We ran LC-ωPBE on a Ge dangling bond (backed by two Ge and one O) near the interface of GeO2 on Ge(001) (0.9 Å into the Ge from interface 1, total charge 0, reaction: Ge• + H2O → Ge-OH + H) (remark: one path at one site in one model; the released atom ends up bonded, not free; an end point may not be fully relaxed; more than one step, with one saddle converged; not checked against measurements) and found that its energy at the top of the minimum-energy path relative to the unreacted neutral dangling bond and isolated H₂O is 2.03 eV.
We ran r²SCAN+rVV10 on a Si dangling bond (backed by three Si) near the interface of SiO2 on Si0.75Ge0.25(001) strained to Si (0.8 Å into the Si0.75Ge0.25 from interface 2, total charge 0, reaction: Si• + H2O → Si-OH + H) (remark: one path at one site in one model; the bonds that change differ from those named; the released atom ends up bonded, not free; not checked against measurements) and found that its energy at the top of the minimum-energy path relative to the unreacted neutral dangling bond and isolated H₂O is 0.58 eV and its energy change from the isolated neutral dangling bond and gaseous H₂O to the final state is -0.35 eV.
We ran LC-ωPBE on a Ga dangling bond with two As and one O back-bond near the Al₂O₃/cation-terminated In₀.₅Ga₀.₅As(001) interface (0.5 Å into the In0.5Ga0.5As from interface 1, the upper cation-terminated (001) face of In0.5Ga0.5As against Al2O3, total charge 0, reaction: Ga• + H2O → Ga-OH + H) (remark: one path at one site in one model; the dangling bond's spin starts on another atom; the released atom ends up bonded, not free; not checked against measurements) and found that its energy at the top of the minimum-energy path relative to the unreacted neutral dangling bond and isolated H₂O is 0.52 eV.
When a Si dangling bond (Si₂Ge back-bonds) near the interface of HfO₂/SiO₂ with Si₀.₇₅Ge₀.₂₅(001) strained to the Si lattice (0.4 Å into the Si0.75Ge0.25 from interface 1, the upper (001) face of Si0.75Ge0.25 against SiO2, total charge 0, reaction: Si• + H2O → Si-OH + H) is calculated with HISS (remark: one path at one site in one model; the released atom ends up bonded, not free; not checked against measurements), the energy at the top of the minimum-energy path relative to the unreacted neutral dangling bond and isolated H₂O is 1.04 eV.
When a threefold-coordinated Si with two C and one N neighbours and an unpaired dangling bond, near the nitrided SiO2/4H-SiC(11-20) interface (0.6 Å into the 4H-SiC from interface 2, total charge 0, reaction: Si• + H2O → Si-OH + H) is calculated with r2SCAN meta-GGA (remark: one path at one site in one model; the bonds that change differ from those named; an end point may not be fully relaxed; not checked against measurements), the energy at the top of the minimum-energy path relative to the unreacted neutral dangling bond and isolated H₂O is 0.64 eV and the energy change from the isolated neutral dangling bond and gaseous H₂O to the final state is -0.14 eV.
When a silicon dangling bond back-bonded to three oxygen atoms near the interface of SiO₂ with Si₀.₅Ge₀.₅(001) coherently strained to Si (3.6 Å into the amorphous SiO2 from interface 2, total charge 0, reaction: Si• + H2O → Si-OH + H) is calculated with HISS (remark: one path at one site in one model; an end point may not be fully relaxed; more than one step, with one saddle converged; not checked against measurements), the energy at the top of the minimum-energy path relative to the unreacted neutral dangling bond and isolated H₂O is 0.38 eV.
When a Si dangling bond (backed by three Si, a centre of the Pb family) near the interface of SiO₂/Si(110) interface (0.7 Å into the Si from interface 2, total charge 0, reaction: Si• + H2O → Si-OH + H) is calculated with r²SCAN+rVV10 (remark: one path at one site in one model; the bonds that change differ from those named; the released atom ends up bonded, not free; not checked against measurements), the energy at the top of the minimum-energy path relative to the unreacted neutral dangling bond and isolated H₂O is 0.85 eV.
When a dangling bond on a Ga atom back-bonded to two As and one O, near the interface between Al₂O₃ and GaAs(001) terminated by Ga (0.5 Å into the GaAs from interface 2, the lower cation-terminated (001) face of GaAs against Al2O3, total charge 0, reaction: Ga• + H2O → Ga-OH + H) is calculated with HISS (remark: one path at one site in one model; the released atom ends up bonded, not free; not checked against measurements), the energy at the top of the minimum-energy path relative to the unreacted neutral dangling bond and isolated H₂O is 0.69 eV.